Computed values

Crystal & Symmetry & Theory & Net magnetic moment [μB per atom] \\
\hline
NaMnO4 & I41/a, no. 88 & r2SCAN & 0.00 \\
BaNiS2 & P4/nmm, no. 129 & r²SCAN+rVV10 & 0.00 \\
Ba2Ca7B18S36 & P-3, no. 147 & HSE06 & 0.00 \\
NaZnP & Pnma, no. 62 & HSE06+D3 & 0.00 \\
RbIn2Ga2P2 & Immm, no. 71 & r2SCAN & 0.00 \\
PdAu2O4 & P4/m & r2SCAN & 0.00 \\
Pt2SeS3 & P63mc, no. 186 & r²SCAN+rVV10 & 0.00 \\
InSbSe & P3m1, no. 156 & r²SCAN+rVV10 & 0.00 \\
In2Te2ICl & Pm & r²SCAN+rVV10 & 0.00 \\
SrIrN & P4/mmm, no. 123 & r²SCAN+D3 & 0.00 \\
LuInGaAl & Pmmm, no. 47 & r2SCAN & 0.00 \\
BiNbS2 & P63/mmc, no. 194 & r2SCAN & 0.00 \\